First-principles data

lanthanum gallium garnet (La₃Ga₅O₁₂) (#230), (211) surface plane by r2SCAN (remark: may be polar) -> surface energy 1.46 J/m^2
cubic barium metatitanate (#221) by HSE06 -> calculated E_g^dir 3.33 eV, calculated band gap including spin-orbit coupling 3.24 eV, volumetric mass density 6.16 g/cm³, energy relative to competing phases 12 meV/atom; vs experiment: band gap 3.41 eV (thermal gap from high-temperature equilibrium conductivity (above 600 C), conductivity minimum vs PO2), density 6.017 g/cm³ (cubic, above 393 K)
Pb₃Sb₄O₉ (#146) by HSE06 -> calculated energy gap 3.48 eV
HfSnO₄ (#47) by an optimally tuned hybrid (PBE-based) -> SR exact-exchange weight from optimal tuning 25.2 %, WF spread Ω for the orbital used to tune the hybrid 0.87 Å²
Hf₃WN₆ (#206) by r2SCAN with the gap of HSE06, with independent particles -> k (film, λ = 193 nm) 1.48, refractive index n of the film at 193 nm 2.26
Ta₃Zn₂InC (#227) by r2SCAN -> net spin moment 0.00 Bohr magnetons per atom
Fe₂Pt₃ (#43) by r2SCAN -> volumetric mass density 16.00 g/cm³, energy relative to competing phases 86 meV/atom, E_coh 5.51 eV/atom, DOS at E_F 0.65 per eV per atom
Ag₃CuZnBeSi₂Se₇S (#1) by HSE06 -> calculated energy gap 2.36 eV
BeSiP₂ (#33) by r2SCAN -> atomic volume 16.7 Å³ per atom
MgAl2SiP4 (I-42m), (211) surface by r2SCAN+rVV10 -> surface energy 1.24 J/m^2
wurtzite aluminium antimonide, temperature: 300 by r2SCAN+rVV10 -> c-axis phonon thermal conductivity κ_ph at T = 300 K (Boltzmann transport equation, r²SCAN meta-GGA) 44.30 W/(m·K); vs experiment: AlSb (F-43m): thermal conductivity 60 W/(m K) (298 K, undoped)
HP-bismuth sesquioxide by r2SCAN -> shear modulus G 33 GPa, E-modulus 78 GPa; vs experiment: Bi2O3 (β (tetragonal)): Young's modulus 90 GPa (490 nm film on fused quartz, (021) oriented, nanoindentation)
Ba₂Bi₆O₈Se₃ (#115) by BEEF-vdW -> atomic volume 22.9 Å³ per atom
chalcopyrite CuGaTe2 (I-42d) by HSE06+D3 -> net spin moment 0.00 Bohr magnetons per atom
Sr₃Al₂P₄ (#15) by DD-RSH-CAM with spin-orbit coupling -> offset of the lowest direct gap above the band gap calculated with DD-RSH-CAM 0.00 eV
Tl₄CdNb₂O₈ (#5) by r2SCAN with independent particles and HSE06's gap, at long wavelengths -> Δn(ω→0) in the IPA 0.124, static refractive index in the independent-particle approximation 2.07
TiWO₄ (#65) by r2SCAN+rVV10, from the Fermi surface -> average plasma frequency 2.65 eV
SrMg₂Cd₃ (#191) by r2SCAN, from the optical spectrum -> Drude plasma frequency 5.75 eV
ScTiN₂ (#166) by r2SCAN -> atomic volume 10.3 Å³ per atom
Ir6Bi5S2 (R-3m), (0001) surface by r2SCAN -> electron work function 4.13 eV
Os₂IrB₆ (#63) by r2SCAN -> reflectance at a wavelength of 58.4 nm from time-dependent density functional theory 45.2 %, reflectance at a wavelength of 30.4 nm from time-dependent density functional theory 1.64 %, absorption length at 58.4 nm (TDDFT) 5.3 nm, absorption length at 30.4 nm (TDDFT) 25.1 nm
cubic hafnium(IV) oxide (#225) by r2SCAN -> vertical energy gap from the conduction band edge to the next band up 1.76 eV, closest approach in energy of the top valence band to the next lower band around the VBM 1.44 eV, hole effective mass in the lightest direction 0.73 m₀, effective hole mass m_h* along the direction of largest mass 0.73 m₀, depth of the highest opposite-spin valence state below the valence band maximum 0.00 eV, vertical energy spacing from the valence band edge to the next band below 1.63 eV
Hg₂GaTe₃Br (#4) by r2SCAN+rVV10 (remark: with spin-orbit coupling) -> energy relative to competing phases 41 meV/atom
CuSbTeSe (#160) by PBEsol -> formation energy per atom -0.09 eV/atom
Cs₄TiSiAs₄ (#23) by r2SCAN -> net spin moment 0.00 Bohr magnetons per atom
Li₃Pt₄Ge (#166), spin-orbit: if heavy by the Boltzmann equation for a metal (on r2SCAN's electron-phonon coupling, with PBEsol's spin-orbit correction) -> electron-phonon resistivity ρ_e-ph at T = 300 K 5.20 μΩ·cm, r2SCAN electron-phonon resistivity at 300 K in the lowest-resistivity direction, including any SOC correction 4.74 μΩ·cm, resistivity anisotropy ρ_max/ρ_min (r2SCAN, with any spin-orbit correction) 1.15, electron MFP at 300 K (r²SCAN, incl. SOC correction if any) 37.6 nm, Drude momentum relaxation time of electrons at 300 K in r2SCAN, with any spin-orbit coupling correction included 35.2 fs, 300 K resistivity of 8-nm-wide square nanowires from r2SCAN, corrected for spin-orbit interaction where applicable 25.7 μΩ·cm
CuZn₂Au₃Si₂Te₈ (#81) by r2SCAN -> shear modulus G 22 GPa, E-modulus 59 GPa
SiTeSe (#14), carriers: electrons by HSE06 -> smallest principal electron effective mass (HSE06) 0.74 m₀, HSE06 electron effective mass along the heaviest direction 1.26 m₀, assured HSE06 electron DOS effective mass 1.73 m₀, electron Fermi-surface complexity factor calculated with the HSE06 hybrid functional 2.7, assured Fermi surface complexity factor for electrons from HSE06 2.7, smallest HSE06 direct gap between the first and second conduction bands near the band edge 0.00 eV
KHI2 (P21/m) by r2SCANh -> high-frequency dielectric constant 2.96, lowest optical phonon frequency ω_opt(Γ) 22 cm-1, frequency of the highest optical mode at the Γ point (LO–TO splitting included) 1603 cm-1
rocksalt stannous selenide(210) (#225) by r2SCAN -> surface energy 0.14 J/m^2
zirconium pyrovanadate (ZrV₂O₇) (#15) by DD-RSH-CAM with spin-orbit coupling -> offset of the lowest direct gap above the band gap calculated with DD-RSH-CAM 0.04 eV
LuYAl₆ (#123) by r2SCAN -> atomic volume 18.6 Å³ per atom